First-principles data

## amorphous InGaZnO4 of low density (4.75 g/cm³), O atom (neighbours Ga at 1.82 Å (which has 4 O), Zn at 1.90 Å (4 O), In at 2.10 Å (4 O); 3.04 Å from the defect) at an O vacancy (charge +1; the missing O was bonded to 1 In and 1 Ga; nearest metals Ga at 1.9 Å, In at 1.9 Å, In at 3.2 Å, Zn at 3.5 Å and Zn at 3.9 Å)
r2SCAN results
remark: a learned potential made the glass; this form is never the stable one in HSE06
net s spin on the atom (in its PAW sphere): 0.004 electrons
net p spin on the atom (in its PAW sphere): 0.069 electrons